{"compound": "SnVF4", "space_group": "C2/m", "method": "r2SCAN+U+rVV10", "volumetric mass density [g/cc]": 4.21, "energy relative to competing phases [meV/atom]": 119, "N(E_F) [per eV per atom]": 0.21}
{"compound": "Mo2SrO5", "space_group": "P-1", "method": "r²SCAN", "volumetric mass density [g/cc]": 5.29, "energy relative to competing phases [meV/atom]": 50, "crystal binding energy relative to isolated atoms [eV atom⁻¹]": 5.86}
{"compound": "corundum-type gallia", "measured": "Ga2O3 (monoclinic, C2/m): formation enthalpy = -1089.1 kJ/mol (298 K)", "method": "r²SCAN", "enthalpy of formation [eV atom⁻¹]": -2.07}
{"compound": "inverse perovskite Ba3SiO (120)", "method": "r²SCAN", "remark": "perhaps lowered by a distortion", "surface energy γ [J m-2]": 0.55}
{"compound": "NiFeHfO5", "space_group": "P21/c", "method": "r2SCAN+U", "volumetric mass density [g/cc]": 7.49, "energy relative to competing phases [meV/atom]": 68}
{"compound": "CsNa2SbSe4", "space_group": "I-42m", "method": "r2SCAN+rVV10", "enthalpy of formation [eV atom⁻¹]": -0.94}
{"compound": "LiInSnP2S", "space_group": "Pca21", "system": "gap: HSE06, wavelength: 589, thickness: 500", "method": "r2SCAN with independent particles and HSE06's gap", "polarization anisotropy of the absorption onset [eV]": 0.10, "α(589 nm) [per μm]": 0.00, "maximum theoretical power conversion efficiency (PCE) of a solar absorber layer 500 nm thick [%]": 16.4, "high-frequency dielectric constant ε_∞ in the independent-particle approximation": 7.39}
{"compound": "VInF6 (11-23)", "space_group": "R-3", "method": "r²SCAN", "surface energy γ [J m-2]": 0.65}
{"compound": "CuMn3KAs3", "space_group": "P4/nmm", "method": "r²SCAN", "maximum local moment m_max [μ_B]": 3.87, "magnetization [T]": 0.00, "absolute value of the spin polarization at E_F [%]": 0.00, "energy of the lowest non-ferromagnetic order relative to the ferromagnetic state [meV per magnetic atom]": -289}
{"compound": "In2GdO4", "space_group": "P31m", "method": "r²SCAN", "mean atomic volume [Å³ per atom]": 14.9}
{"compound": "Sc2Ta3Ir5", "space_group": "P4/mmm", "method": "r²SCAN", "volumetric mass density [g/cc]": 16.40, "energy relative to competing phases [meV/atom]": 78, "crystal binding energy relative to isolated atoms [eV atom⁻¹]": 7.52, "N(E_F) [per eV per atom]": 0.62}
{"compound": "Be3Mg2CN2", "space_group": "P63/mmc", "method": "r²SCAN", "volumetric mass density [g/cc]": 2.89, "crystal binding energy relative to isolated atoms [eV atom⁻¹]": 4.71}
{"compound": "NiCsO2", "space_group": "I-42d", "method": "r2SCAN+U", "enthalpy of formation [eV atom⁻¹]": -1.16}
{"compound": "PtLa2As2", "space_group": "P63/mmc", "method": "r²SCAN", "magnetic moment [μB/atom]": 0.00}
{"compound": "baria", "space_group": "R-3", "method": "DD-r2SCANH with spin-orbit coupling", "energy by which the lowest direct gap exceeds the band gap with the DD-r2SCANH functional [eV]": 0.47}
{"compound": "Sc2Zr2Ta7C9", "space_group": "P-1", "method": "r²SCAN", "shear modulus μ [GPa]": 157, "E-modulus [GPa]": 385}
{"compound": "SnNiLa2S6", "space_group": "P21/c", "method": "r2SCAN+rVV10", "volumetric mass density [g/cc]": 5.10, "energy relative to competing phases [meV/atom]": 67, "crystal binding energy relative to isolated atoms [eV atom⁻¹]": 5.02}
{"compound": "Ba6Si2OS", "space_group": "R-3", "method": "r2SCAN+rVV10", "compression modulus [GPa]": 35}
{"compound": "GaCu2Ge", "space_group": "Fm-3m", "method": "r²SCAN", "enthalpy of formation [eV atom⁻¹]": 0.23}
{"compound": "ZnCr2Te4", "space_group": "Fd-3m", "method": "r²SCAN", "compression modulus [GPa]": 57}
{"compound": "Ti4NiSi", "space_group": "P4/mcc", "method": "r²SCAN", "volumetric mass density [g/cc]": 5.05, "energy relative to competing phases [meV/atom]": 32, "crystal binding energy relative to isolated atoms [eV atom⁻¹]": 5.14, "N(E_F) [per eV per atom]": 0.80}
{"compound": "V2LaKO6", "space_group": "C2", "method": "r2SCAN+U", "maximum local moment m_max [μ_B]": 0.74, "magnetization [T]": 0.00, "energy of the lowest non-ferromagnetic order relative to the ferromagnetic state [meV per magnetic atom]": -16}
{"compound": "Ru2Mn3Ba5O15", "space_group": "R-3m", "method": "r2SCAN+U", "maximum local moment m_max [μ_B]": 4.02, "magnetization [T]": 0.00, "energy of the lowest non-ferromagnetic order relative to the ferromagnetic state [meV per magnetic atom]": -14.9}
{"compound": "black dioptase (copper(II) metasilicate)", "space_group": "R-3", "method": "r2SCAN+U", "maximum local moment m_max [μ_B]": 0.71, "magnetization [T]": 0.00, "energy of the lowest non-ferromagnetic order relative to the ferromagnetic state [meV per magnetic atom]": -14}